Computed values

With DFT-LDA, we obtain for W2PtS6 (P3m1) an average volume per atom of 17.1 Å^3/atom. With DFT (PBEsol), we obtain for LaNbO4 (Cmmm) a ΔEf of -3.00 eV atom⁻¹. With r2SCAN meta-GGA, we obtain for CaBaTi2O6 (P4mm) a reciprocal of the direction-averaged inverse hole effective mass of 1.411 m_e. With DFT (PBEsol), we obtain for Co7Cu (C2/m) (+0.5% uniaxial strain parallel to [001]) a calculated energy gap of 0.00 eV. With GFN1-xTB (tight binding), we obtain for Si2GeSn (Pmm2) (+1% uniaxial strain parallel to [001]) an elastic strain energy of 0.414 meV atom⁻¹ and a tension-positive uniaxial stress of 0.557 GPa. Calculations on Li4SnSiP4 (Amm2) (at 6 GPa) with DFT (PBE) yield an average volume per atom of 16.6 Å^3/atom. Calculations on Bi2Sc2Se3Te3 (Cm) (pressure: 3 GPa) with HSE06 hybrid DFT yield a calculated Eg (direct) of 0.464 eV. With DFT (PBE), we obtain for Ba2ZrNbO6 (P4/mmm) a wavenumber of the lowest-lying optical phonon at the Brillouin zone centre (negative if imaginary) of 79.16 1/cm.